Compound  Symmetry  Case  Method  Remark  Result
monoclinic Ca2Se4Si  #11  -  TM  -  direction-averaged hole mass m_h (harmonic mean) 0.569 m0
tetragonal Br2Cl4Rb2Se  #139  on the lattice of Rb2SCl4Br2  HSE06  -  calculated lowest direct band-gap energy E_dir 3.222 eV; direction-averaged hole mass m_h (harmonic mean) 1.333 m0
orthorhombic GeHg3S2Se2  #65  -  HSE06  doubtful: it includes the strain energy of another functional's geometry  formation energy from the elements -0.06 eV per atom
rhombohedral Au-Cu compound Au3Cu2  #166  on the lattice of Pd3Cu2  PET-OMAD-S (machine-learned potential)  -  C44 38.74 GPa; VRH Poisson's ratio 0.410; longitudinal acoustic velocity (polycrystalline average) 4.542 km/s; v_t (polycrystal) 1.772 km/s; Debye temperature from elastic wave velocities 251.7 K
hexagonal Sr-Pd-Al compound SrPdAl  #189  -  GGA-PBEsol  -  theoretical density 5.643 g/cm^3; mean NN distance 2.853 angstrom; cell parameter a 7.140 angstrom; length of lattice vector c 4.420 angstrom; ⟨d_NN⟩ (Al site, 12-fold coordination) 3.095 angstrom
orthorhombic Ni3Ta  -  +2% uniaxial strain along [100]  WC  -  calculated electronic band gap 0.00 eV
Mg6Zn4Se2TeS7  Pm  -  GGA-PBEsol  -  formation energy from the elements -1.02 eV per atom
hcp aluminum  -  -  HSE06  -  D(E) averaged from about 0.2 eV below to about 0.2 eV above E_F 0.365 states/eV per atom; mean magnitude of the group velocity on the Fermi surface 16.93 10⁵ m/s
trigonal GePTl  #156  -  GGA-PBEsol  -  K_0 56 GPa
orthorhombic Co-Zn compound CoZn  #59  on the lattice of PdZn  WC  -  D(E) averaged from about 0.2 eV below to about 0.2 eV above E_F 0.919 states/eV per atom; mean magnitude of the group velocity on the Fermi surface 2.756 10⁵ m/s; spin polarization around the Fermi energy -59.03 %; largest single-site spin moment (m_max) 1.577 μ_B
monoclinic Nb-Co-Ni compound Nb4Co5Ni3  #6  -  r²SCAN  -  D(E) averaged from about 0.4 eV below to about 0.4 eV above E_F 1.342 states/eV per atom
tetragonal La-Pd-Cu-Ga compound La2Pd3CuGa4  #115  -2.4% uniaxial strain along [100]  r²SCAN  doubtful  total energy per atom referenced to zero strain 3.286 meV atom⁻¹